First-principles data

Within optB88-vdW, lead at the arsenic position in trigonal HfTiAsP (P3̄m1) (1 in 8) is found to have an average DOS within approximately ±0.4 eV of the Fermi level of 0.409 states/eV per atom.
Within TM, trigonal Pd₂Cu₇ (P3̄1m) is found to have an average DOS within approximately ±0.2 eV of the Fermi level of 0.372 states/eV per atom.